First-principles data

We ran harmonic transition-state theory on r²SCAN+rVV10//rev-vdW-DF2 on the reaction Si(CH3)3(N(CH3)2)* → Si(CH3)2(N(CH3)2)* + CH3* on Mo(110) (remark: the same calculation in rev-vdW-DF2 missed its lab check on barriers) and found that its base-10 logarithm of the forward reaction rate constant in s⁻¹ at 200 °C is 6.8, its base-10 logarithm of the forward reaction rate constant in s⁻¹ at 300 °C is 7.6, its base-10 logarithm of the forward reaction rate constant in s⁻¹ at 400 °C is 8.2, its lg(k$_{rev}$/s⁻¹) at 300 °C, site-normalised, unit coverages is -4.7 and its log10 of the reactive sticking coefficient at 300 °C is -0.1. When the reaction NH* + O* → OH* + N* on Al-terminated γ-TiAl(110) is calculated with harmonic transition-state theory on optB88-vdW//rev-vdW-DF2 (remark: the same calculation in rev-vdW-DF2 missed its lab check on barriers), the log10(k$_f$/s⁻¹) at 200 °C, per site at unit coverages is 0.7, the log10(k$_f$/s⁻¹) at 300 °C, per site at unit coverages is 2.8, the log10(k$_f$/s⁻¹) at 400 °C, per site at unit coverages is 4.3 and the lg(k$_{rev}$/s⁻¹) at 300 °C, site-normalised, unit coverages is 8.4. When CH$_3$NCHC(ads) → CH$_2$NCHC(ads) + H(ads) on CoSi(100) with mixed Co/Si termination is calculated with harmonic transition-state theory on rev-vdW-DF2 (remark: this method missed its lab check on barriers), the base-10 logarithm of the forward reaction rate constant in s⁻¹ at 200 °C is -0.1, the base-10 logarithm of the forward reaction rate constant in s⁻¹ at 300 °C is 2.1, the base-10 logarithm of the forward reaction rate constant in s⁻¹ at 400 °C is 3.7 and the lg(k$_{rev}$/s⁻¹) at 300 °C, site-normalised, unit coverages is 9.6. We ran harmonic transition-state theory on r²SCAN+rVV10//rev-vdW-DF2 on the CH$_2$CHCHCHO* + O* → CH$_2$CHCHCO* + OH* step on the (111) surface of Rh (remark: the same calculation in rev-vdW-DF2 missed its lab check on barriers; the slab's lower magnetic state isn't used) and found that its log10(k$_f$/s⁻¹) at 200 °C, per site at unit coverages is -0.2, its log10(k$_f$/s⁻¹) at 300 °C, per site at unit coverages is 2.2, its log10(k$_f$/s⁻¹) at 400 °C, per site at unit coverages is 3.8 and its lg(k$_{rev}$/s⁻¹) at 300 °C, site-normalised, unit coverages is 1.1. When the elementary step Ru(CH3)F4* + * → RuF4* + CH3* on Al-terminated RuAl(100) is calculated with harmonic transition-state theory on optB88-vdW//rev-vdW-DF2 (remark: the same calculation in rev-vdW-DF2 missed its lab check on barriers; further bonds break past the saddle), the base-10 logarithm of the forward reaction rate constant in s⁻¹ at 200 °C is -12.9, the base-10 logarithm of the forward reaction rate constant in s⁻¹ at 300 °C is -8.5, the base-10 logarithm of the forward reaction rate constant in s⁻¹ at 400 °C is -5.3 and the lg(k$_{rev}$/s⁻¹) at 300 °C, site-normalised, unit coverages is -11.8. We ran harmonic transition-state theory on optB88-vdW//rev-vdW-DF2 on CH$_3$OH* dissociation to CH$_3$O* and H* on the PhEt-covered Ru(0001) surface (1.3 PhEt/nm²) (1.59 nm² cell, PhEt: ethylbenzene) (remark: the same calculation in rev-vdW-DF2 missed its lab check on clean surfaces' barriers) and found that its base-10 logarithm of the forward reaction rate constant in s⁻¹ at 200 °C is 8.7, its base-10 logarithm of the forward reaction rate constant in s⁻¹ at 300 °C is 9.4, its base-10 logarithm of the forward reaction rate constant in s⁻¹ at 400 °C is 9.9 and its lg(k$_{rev}$/s⁻¹) at 300 °C, site-normalised, unit coverages is 3.7. We ran harmonic transition-state theory on rev-vdW-DF2 on Ta(NH)Cl$_3$* → Ta(HCl)NCl$_2$* on the N-terminated ε-TaN(10$\bar{1}$1) surface (remark: this method missed its lab check on barriers; no saddle, and the path may rise further) and found that its base-10 logarithm of the forward reaction rate constant in s⁻¹ at 200 °C is -3.9, its base-10 logarithm of the forward reaction rate constant in s⁻¹ at 300 °C is -0.8, its base-10 logarithm of the forward reaction rate constant in s⁻¹ at 400 °C is 1.4 and its log10 of the reverse rate constant in s⁻¹ at 300 °C is 10.9. We ran harmonic transition-state theory on rev-vdW-DF2 on the reaction Ir(hfac)* + O* → Ir* + CF3C(O)2CHC(CF3)O* on Ir(111) (hfac: hexafluoroacetylacetonate) (remark: this method missed its lab check on barriers; the saddle is only one stage's, and another may be higher; DFT didn't follow the whole path) and found that its log10(k$_f$/s⁻¹) at 200 °C, per site at unit coverages is -10.8, its log10(k$_f$/s⁻¹) at 300 °C, per site at unit coverages is -7.0, its log10(k$_f$/s⁻¹) at 400 °C, per site at unit coverages is -4.4 and its lg(k$_{rev}$/s⁻¹) at 300 °C, site-normalised, unit coverages is 0.0. We ran harmonic transition-state theory on rev-vdW-DF2 on the reaction CH2CHC* → CHCHC* + H* on Si-terminated C49-TiSi2(021) (axes a < c < b) (remark: this method missed its lab check on barriers) and found that its base-10 logarithm of the forward reaction rate constant in s⁻¹ at 200 °C is 4.7, its base-10 logarithm of the forward reaction rate constant in s⁻¹ at 300 °C is 6.1, its base-10 logarithm of the forward reaction rate constant in s⁻¹ at 400 °C is 7.2 and its lg(k$_{rev}$/s⁻¹) at 300 °C, site-normalised, unit coverages is 3.3. When the surface reaction TiI4(ads) + H(ads) → TiI3(ads) + HI(ads) on N/Ti-terminated TiN(100) is calculated with harmonic transition-state theory on rev-vdW-DF2 (remark: this method missed its lab check on barriers; an adsorbed state has a lower form, perhaps behind a barrier; a lower path, on which other bonds change too, may exist; DFT didn't follow the whole path), the log10(k$_f$/s⁻¹) at 200 °C, per site at unit coverages is 7.5, the log10(k$_f$/s⁻¹) at 300 °C, per site at unit coverages is 8.3 and the log10(k$_f$/s⁻¹) at 400 °C, per site at unit coverages is 8.8. We ran harmonic transition-state theory on RPBE//rev-vdW-DF2 on the formation of Mo(NH$_2$)F$_2$* and F* from Mo(NH$_2$)F$_3$* on the Mo/N-terminated β-Mo$_2$N(001) slab (remark: an earlier saddle may be higher) and found that its base-10 logarithm of the forward reaction rate constant in s⁻¹ at 200 °C is 5.1, its base-10 logarithm of the forward reaction rate constant in s⁻¹ at 300 °C is 6.6, its base-10 logarithm of the forward reaction rate constant in s⁻¹ at 400 °C is 7.6 and its lg(k$_{rev}$/s⁻¹) at 300 °C, site-normalised, unit coverages is 7.6. When the dissociation of SiHOC(CH$_3$)(CHC(CH$_3$)(O))* into acac* and SiH* on Si-terminated CoSi$_2$(111) (acac: acetylacetonate) is calculated with harmonic transition-state theory on optB88-vdW//rev-vdW-DF2 (remark: the same calculation in rev-vdW-DF2 missed its lab check on barriers; the barrier may be too low, as DFT didn't follow the whole path), the base-10 logarithm of the forward reaction rate constant in s⁻¹ at 200 °C is 2.4, the base-10 logarithm of the forward reaction rate constant in s⁻¹ at 300 °C is 4.3, the base-10 logarithm of the forward reaction rate constant in s⁻¹ at 400 °C is 5.6 and the lg(k$_{rev}$/s⁻¹) at 300 °C, site-normalised, unit coverages is 5.9. We ran harmonic transition-state theory on optB88-vdW//rev-vdW-DF2 on the reaction Cu(hfac)* → Cu(CF3C(O)CC(CF3)O)* + H* on Cu(111) (hfac: hexafluoroacetylacetonate) (remark: the same calculation in rev-vdW-DF2 missed its lab check on barriers) and found that its base-10 logarithm of the forward reaction rate constant in s⁻¹ at 200 °C is -11.6, its base-10 logarithm of the forward reaction rate constant in s⁻¹ at 300 °C is -7.2, its base-10 logarithm of the forward reaction rate constant in s⁻¹ at 400 °C is -4.1 and its lg(k$_{rev}$/s⁻¹) at 300 °C, site-normalised, unit coverages is -0.4. We ran harmonic transition-state theory on r²SCAN+rVV10//rev-vdW-DF2 on the reaction Mo(PF3)6* → Mo(PF3)5* + PF3* on Si-terminated tetragonal MoSi2(112) (remark: the same calculation in rev-vdW-DF2 missed its lab check on barriers) and found that its base-10 logarithm of the forward reaction rate constant in s⁻¹ at 200 °C is -2.5, its base-10 logarithm of the forward reaction rate constant in s⁻¹ at 300 °C is 0.2, its base-10 logarithm of the forward reaction rate constant in s⁻¹ at 400 °C is 2.1, its lg(k$_{rev}$/s⁻¹) at 300 °C, site-normalised, unit coverages is -0.6 and its log10 of the reactive sticking coefficient at 300 °C is -12.9. We ran harmonic transition-state theory on r²SCAN+rVV10//rev-vdW-DF2 on the reaction CH3CH2CH2C* → CH3CH2CHC* + H* on Ni/Si-terminated NiSi(111) (remark: the same calculation in rev-vdW-DF2 missed its lab check on barriers) and found that its base-10 logarithm of the forward reaction rate constant in s⁻¹ at 200 °C is 7.1, its base-10 logarithm of the forward reaction rate constant in s⁻¹ at 300 °C is 8.1, its base-10 logarithm of the forward reaction rate constant in s⁻¹ at 400 °C is 8.8 and its lg(k$_{rev}$/s⁻¹) at 300 °C, site-normalised, unit coverages is 3.5. We ran harmonic transition-state theory on rev-vdW-DF2 on the surface reaction TiI4(ads) + AlH3(ads) → AlH3I(ads) + TiI3(ads) on Al-terminated Al3Ti(110) (remark: this method missed its lab check on barriers; no saddle was found on the path) and found that its log10(k$_f$/s⁻¹) at 200 °C, per site at unit coverages is 7.9, its log10(k$_f$/s⁻¹) at 300 °C, per site at unit coverages is 9.0, its log10(k$_f$/s⁻¹) at 400 °C, per site at unit coverages is 9.8 and its lg(k$_{rev}$/s⁻¹) at 300 °C, site-normalised, unit coverages is 7.4.